Simulation summary

Calculations on Ag₃PSe₄ (#31) with DD-RSH-CAM with spin-orbit coupling yield a calculated band gap Eg of 1.66 eV.

Calculations on Rb₂CdSiSe₄ (#121) with HSE06 hybrid DFT yield a calculated band gap Eg of 3.43 eV.

With Meep, on r²SCAN, we obtain for FeSi-type cobalt monosilicide a 365 nm extinction ratio as a wire-grid polarizer of 24.6 dB and a wire grid polarizer transmission (365 nm) of 67 %.

Calculations on the (131) surface of Sc6Se5 (C2/m) with r2SCAN meta-GGA yield a surface energy σ of 0.46 J/m².

With r²SCANh, we obtain for MgBeSi₂As₄ (#82) a static relative permittivity of 10.5.

Calculations on intermetallic LuMn₆Sn₆(101̄0) surface (#191) with r2SCAN meta-GGA yield a surface energy σ of 0.94 J/m².

With r2SCAN meta-GGA, we obtain for elpasolite K₂LiAlF₆ a largest eigenvalue of κ_lat (r2SCAN, phonon BTE, T = 300 K) of 2.70 W/m-K.

Calculations on a (130) slab of germanium(II) telluride (GeTe) (#63) with r²SCAN+D4 yield a workfunction of 4.24 eV. As measured, GeTe (R3m) has a work function of 4.8 eV (2e+20 carriers per cm³, p-type, from Al-Al2O3-GeTe junction, tunnelling).